| compound | system | method | remark | result |
|---|---|---|---|---|
| clean W(110) | reaction [C2H6N]* + HfCp2Me2 → Me* + [C2H6N]Hf(C5H5)2Me (HfCp2Me2 = bis(cyclopentadienyl)dimethylhafnium) at a full inhibitor layer of bis(dimethylamino)dimethylsilane (bound by SiMe2(NMe2)2 → SiC4H12N* + C2H6N*; 1.3 per nm²), in-plane cell area 1.48 nm², pressure of the gas 10 Pa | transition-state theory on optB88-vdW//r2SCAN+rVV10 | not checked against measurements; with estimated vibrations | Arrhenius activation energy of the reaction from the adsorbed state (250 °C) 1.96 eV; log10 of the rate constant of the reaction from the adsorbed state in s⁻¹ (250 °C) -8.9; log10 of the reverse rate constant in s⁻¹ (250 °C) -6.2; Arrhenius activation energy of desorption of the gaseous product (250 °C) 1.19 eV; log10 of the rate constant of desorption of the gaseous product in s⁻¹ (250 °C) 9.8; log10 of the reaction probability per collision (250 °C) -19.2 |
| bare Ru(0001) | reaction Ru(EtCp)2 → C14H17Ru* + H* (by C-H scission; Ru(EtCp)2 = bis(ethylcyclopentadienyl)ruthenium) at a full inhibitor layer of CF3COOH (bound by CF3COOH → C2O2F3* + ½ H2; 6.3 per nm²), 1.57 nm² cell, gas at 10 Pa | transition-state theory on rev-vdW-DF2//r2SCAN+rVV10 | not checked against measurements; from a constrained structure, not a true saddle; the inhibitors move aside, over an unknown barrier; with estimated vibrations | Arrhenius activation energy of the reaction from the adsorbed state (250 °C) 4.48 eV; log10 of the rate constant of the reaction from the adsorbed state in s⁻¹ (250 °C) -30.3; log10 of the reaction probability per collision (250 °C) -42.6 |
| amorphous SiO2 with 4.1×10¹⁴ OH/cm² | reaction Ru(tmm)(CO)3 → Ru(tmm)(CO)2* + CO (Ru(tmm)(CO)3 = tricarbonyl(trimethylenemethane)ruthenium) at a full inhibitor layer of 1,3-dimethylimidazol-2-ylidene (bound by IMe + H* → C5H9N2*; 0.7 per nm²), in-plane cell area 1.45 nm², pressure of the gas 10 Pa | transition-state theory on HSE06-D3(BJ)//r2SCAN+rVV10 | not checked against measurements; from a constrained structure, not a true saddle; one patch of a glass that a learned potential made; the slab has a lower form; with estimated vibrations | Arrhenius activation energy of the reaction from the adsorbed state (250 °C) 1.69 eV; log10 of the rate constant of the reaction from the adsorbed state in s⁻¹ (250 °C) -4.4; log10 of the reverse rate constant in s⁻¹ (250 °C) 5.2; log10 of the reaction probability per collision (250 °C) -15.9 |
| β-Si3N4(0001) with 6.0 OH and 6.0 NH per nm² | reaction Ru(tmm)(CO)3 → Ru(tmm)(CO)2* + CO (Ru(tmm)(CO)3 = tricarbonyl(trimethylenemethane)ruthenium) at a full inhibitor layer of bis(dimethylamino)dimethylsilane (bound by SiMe2(NMe2)2 + H* → SiC4H12N* + C2H7N; 2.0 per nm²), less one molecule per cell,, 1.50 nm² cell, gas at 10 Pa | transition-state theory on optB88-vdW//r2SCAN+rVV10 | not checked against measurements; the reference layer relaxed to a lower form; the slab has a lower form; with estimated vibrations | Arrhenius activation energy of the reaction from the adsorbed state (250 °C) 1.58 eV; log10 of the rate constant of the reaction from the adsorbed state in s⁻¹ (250 °C) -1.5; log10 of the reverse rate constant in s⁻¹ (250 °C) 10.9; log10 of the reaction probability per collision (250 °C) -11.3 |
| amorphous HfO2 with 6.7 OH per nm² | reaction O-H* + Ru(EtCp)2 → O-Ru(EtCp)* + EtCpH (Ru(EtCp)2 = bis(ethylcyclopentadienyl)ruthenium) at a full inhibitor layer of butanethiol (bound by BuSH + OH* → C4H9S* + H2O; 3.3 per nm²), 1.19 nm² cell, gas at 10 Pa | transition-state theory on HSE06-D3(BJ)//r2SCAN+rVV10 | not checked against measurements; from a constrained structure, not a true saddle; one patch of a glass that a learned potential made; with estimated vibrations | Arrhenius activation energy of the reaction from the adsorbed state (250 °C) 1.85 eV; log10 of the rate constant of the reaction from the adsorbed state in s⁻¹ (250 °C) -5.3; log10 of the reverse rate constant in s⁻¹ (250 °C) 9.5; log10 of the reaction probability per collision (250 °C) -16.7 |